Q: What does DLPNO-CCSD(T)/CBS//B3LYP-D4 plus ωB97M-V/SMD solvation with no outer waters give for the aqueous equilibrium [Cu(NH3)2]⁺ + NH3 ⇌ [Cu(NH3)3]⁺ (remark: the same calculation in ωB97M-V/SMD missed its lab check; the method's mean absolute error on like measurements is 9.5 log units)?
A: The base-10 logarithm of the binding constant K at 25 °C is -2.3.

Task: estimate the r²SCAN result for NiAl [Pm-3m] (relaxed [111] tensile loading at a fixed hydrostatic pressure of 8 GPa, with the pressurized crystal as the stress and strain reference).
Answer: tensile Cauchy stress σ at a strain of 1% 3.50 GPa, tensile Cauchy stress σ at a strain of 2.5% 8.20 GPa, tensile Cauchy stress σ at a strain of 5% 14.9 GPa, tensile Cauchy stress σ at a strain of 7.5% 20.0 GPa, tensile Cauchy stress σ at a strain of 10% 23.9 GPa and tensile Cauchy stress σ at a strain of 12.5% 26.7 GPa

Q: What does rev-vdW-DF2 give for Ru(cyclo[CCHCHCHCH])(C2H5)(CO)2 adsorbed on Ru(10-11) (remark: this method missed its lab check; a ligand is bound by another atom than usual; a pose with a barely broken bond is lower; some starts fell apart, so it may be short-lived)?
A: The formation energy referenced to solid Ru and gas-phase CH₄, H₂O and H₂ is 7.10 eV.

Task: estimate the DD-r2SCAN result for Ir on Ga's site in CuAu-I ordered InGaAs2 [P-4m2] (net spin 0 μB at charge +2 and 1 μB at charge +1) (remark: such values missed their lab check).
Answer: emission linewidth at 0 K for electron capture by the +2 charge state 0.11 eV

Task: estimate the RPBE//rev-vdW-DF2 result for the reaction Si(CH3)2* → SiCH3* + CH3* on Ir(111).
Answer: Ea from the adsorbed reactant 0.33 eV

Q: What does HSE06 on r2SCAN geometries give for an In atom (bonded to 5 O at 2.07 to 2.34 Å) in In₂O₃ (amorphous) (melt-quench model no. 1, without defects) (remark: such values missed their lab check, which had only other elements; a learned potential made the glass)?
A: The indium-115 quadrupolar coupling C_Q is -158 MHz.

Q: What does ωB97M(2)//PBE0-D3(BJ) give for the gas-phase reaction GeH3Ph → GeH2 + C6H6 (remark: not checked against measurements)?
A: The ΔH‡ (298 K), one step is 242.9 kJ mol⁻¹.

Task: estimate the ωB97X-D3(BJ) result for gas-phase abstraction from BBr₃ by SiCl₃ to form BBr₂ and SiBrCl₃.
Answer: entropy of activation at 298 K and 1 bar (doublet pathway, from separated reactants) -173.3 J/(mol K) and zero-point vibrational energy contribution to the enthalpy of activation from separated reactants along the doublet path 0.7 kJ mol⁻¹

Q: What does r2SCAN on r2SCAN+rVV10 geometries give for an Al atom (bonded to 3 C) of gaseous triisopropylaluminium (Al(iPr)3) (in the isolated-molecule limit)?
A: The ground-state QTAIM charge of Al is 2.20 e and the Bader charge of Al with the core hole (hole charge included) is 2.14 e.

Task: estimate the PBE0-D3(BJ)/SMD//B3LYP-D4 with no outer waters and a literature proton hydration energy result for the aqueous half-reaction [MoOCl2(H2O)3] + e⁻ ⇌ [MoCl2(OH)2(H2O)2]⁻ (remark: the same calculation in ωB97M-V/SMD missed its lab check; the method's mean absolute error on like measurements is 0.38 V).
Answer: standard reduction potential E° versus the standard hydrogen electrode -0.41 V

Q: What does r²SCAN give for Pd(Si) in diamond cubic Si (remark: the spin is unsure)?
A: The unpaired-electron count n_unp at a net charge of 0 is 0.0, the unpaired-electron count n_unp at a net charge of -1 is 1 and the local magnetic moment on the Pd atom in charge state -1, within its PAW sphere is 0.19 μ_B.

Q: What does r2SCAN+rVV10//rev-vdW-DF2 give for the reaction Mo((CH3)3CN)(NH2)* → Mo((CH3)3CN)* + NH2* on Mo/N-terminated β-Mo2N(001) (remark: the same calculation in rev-vdW-DF2 missed its lab check; the program warned about an electronic state)?
A: The Ea from the adsorbed reactant is 1.45 eV.

Task: estimate the HISS + transition-state theory with a kT/h prefactor result for O vacancy near the amorphous HfO₂/amorphous Al₂O₃ interface (0.9 Å into the amorphous Al2O3 from interface 1, total charge 0, reaction: the O vacancy + H2 → 2 H on its cations) (remark: one path at one site in one model; not checked against measurements).
Answer: log10(k_forward [s⁻¹]), ZPE included, at 125 °C 10.6 and log10(k_forward [s⁻¹]), ZPE included, at 400 °C 11.8

Task: estimate the r2SCAN-D4/SMD//B3LYP-D4 result for aqueous-phase Si-N cleavage by HF + HCl in Si(NH₂)₃-N(SiH₃)₂ (SiN cluster model) (3 additional explicit water molecules, 1 M preassociated etchant, associative pathway) (remark: this method missed its lab check; in ωB97M-V/SMD it lies below a neighboring minimum, so is no barrier from that side).
Answer: Gibbs energy ΔG of transition state 3 (hydrogen transfer step) with respect to infinitely separated reactants at 25 °C -82.1 kJ mol⁻¹

Task: estimate the detailed balance with unit sticking on r2SCAN+rVV10//rev-vdW-DF2 result for Co(iPr-amd)2 adsorbed on Co(0001) (iPr-amd: N,N'-diisopropylacetamidinate) (remark: the same calculation in rev-vdW-DF2 missed its lab check on binding energies; may be bound too weakly, as this method favours another spin).
Answer: log10 of the desorption rate constant in s⁻¹ at 200 °C -11.7, log10 of the desorption rate constant in s⁻¹ at 300 °C -5.9 and log10 of the desorption rate constant in s⁻¹ at 400 °C -1.8

Task: estimate the harmonic transition-state theory on rev-vdW-DF2 result for the reaction Co(iPr-amd)* + H* → Co* + HiPr-amd* on Co/Si-terminated CoSi(100) (HiPr-amd: N,N'-diisopropylacetamidine, iPr-amd: N,N'-diisopropylacetamidinate) (remark: this method missed its lab check on barriers; only an estimate, as no saddle converged).
Answer: log10 k_fwd (s⁻¹ per site, unit coverages) at 200 °C -7.3, log10 k_fwd (s⁻¹ per site, unit coverages) at 300 °C -3.5, log10 k_fwd (s⁻¹ per site, unit coverages) at 400 °C -0.9 and log₁₀(k_−1/s⁻¹), reverse step, per site with θ = 1 for each reacting adsorbate, T = 300 °C 3.4

Q: What does HSE06 on r2SCAN geometries give for an In atom (bonded to 5 O at 2.04 to 2.20 Å) in amorphous InGaZnO_x (In/Ga/Zn molar ratio 2/3/1) (melt-quench model no. 1, without defects) (remark: such values missed their lab check, which had only other elements; a learned potential made the glass)?
A: The indium-115 quadrupolar coupling C_Q is 274 MHz.

Q: What does r2SCAN+rVV10 give for a slab model of the orthorhombic Pbcn ZrO₂ (100) surface (free-standing, 6 cation layers) (hkl in the 5.0 × 5.6 × 5.2 Å cell setting, 1 H₂O/29 Å² adsorbed on each face) (remark: not checked against measurements; the Pbcn crystal isn't quite a minimum)?
A: The interlayer spacing between cation layers 1 and 2 (numbered from the surface, averaged over both faces) is 2.335 angstrom, the interlayer spacing between cation layers 2 and 3 (numbered from the surface, averaged over both faces) is 2.601 angstrom and the interlayer spacing between cation layers 3 and 4 (numbered from the surface, averaged over both faces) is 2.376 angstrom.

Q: What does r²SCAN give for the In(Hf)–V(O) center in monoclinic HfO₂ (on O bonded to 3 Hf at 2.08 Å on average, magnetization 1 μB per cell at charge 0 and 0 μB per cell at charge -1) (remark: one charge is never the lowest (negative U); the host also self-traps holes; such energies were too low in their lab check)?
A: The Eem for hole capture at q = -1 (vertical, if radiative) is 1.17 eV and the optical ionization energy (vertical) for hole detrapping from charge 0 is 3.95 eV.

Q: What does ωB97M-V//ωB97X-D3(BJ) give for the gas-phase dissociation SiMe2(OSiMe3)2⁺ → CH3Si(O)(CH3)OSi(CH3)3⁺ (rearranged) + SiMe3 (parent molecule: octamethyltrisiloxane) (remark: not checked against measurements)?
A: The energy of dissociation at 0 K is 2.78 eV.

Task: estimate the PBEsol ΔSCF on HSE06 geometries result for a Hf atom (bonded to 7 O at 1.94 to 2.53 Å and 1 H at 2.01 Å; bonded to the added H; 1.5 Å into the orthorhombic Hf0.5Zr0.5O2 from the interface) at interstitial H (charge -1; 3.4 Å into the orthorhombic Hf0.5Zr0.5O2 from the interface) in a stack of orthorhombic Hf₀.₅Zr₀.₅O₂(100)/amorphous SiO₂ stack (remark: atoms' shifts narrowly missed their lab check; one small model of the interface; the alloy is an ordered stand-in; the frozen core made Hf's shifts 21% too large in test molecules).
Answer: Hf 4f chemical shift relative to the same atom in the absence of the defect -0.45 eV, initial-state component of the Hf 4f CLS vs. the same atom in the defect-free cell -0.31 eV and final-state (screening) contribution to the Hf 4f binding energy shift relative to the same atom in the defect-free structure -0.14 eV

Q: What does LDA give for a bilayer of α-In2Se3-type Ga2Se3 (fourfold side up) on α-In2Se3-type Ga2Se3 (fourfold side down) sliding from AbBcA BaCcB to AbBcA CbAaC stacking (stacking sequence read from the bottom up, capital letters denote anions) (remark: not checked against measurements)?
A: The unit-cell parameter frozen at the single-layer value is 3.736 angstrom, the change in electrostatic potential difference across the slab (vacuum above minus vacuum below) is -132.3 mV, the switchable 2D sheet polarization (half the size of the change in dipole per area normal to the plane) is 0.586 pC/m, the maximum shear stress along the interlayer sliding path is 365 MPa, the C11 (2D, monolayer) is 96.1 N/m and the C12 (2D, monolayer) is 38.0 N/m.

Task: estimate the PBEsol on rescaled r2SCAN geometries result for O bound to the Ru vacancy in RuSi [Pm-3m] (remark: not checked against measurements).
Answer: log10 of the vacancy-to-host-atom ratio at which half of the oxygen is trapped at 100 °C -35.3, log10 of the vacancy-to-host-atom ratio at which half of the oxygen is trapped at 400 °C -19.9 and log10 of the vacancy-to-host-atom ratio at which half of the oxygen is trapped at 800 °C -12.7

Task: estimate the HSE06 result for an O vacancy near the interface of La-doped HfO2/SiO2 on Si(001) (1.8 Å into the amorphous HfO2 from interface 2, the first interface of SiO2 with HfO2, total charge +1, reaction: H in the O vacancy → the vacancy + H on a nearby anion) (remark: one path at one site in one model; the products have a lower arrangement; not checked against measurements).
Answer: backward barrier 0.69 eV and ΔE = E_final − E_initial 2.45 eV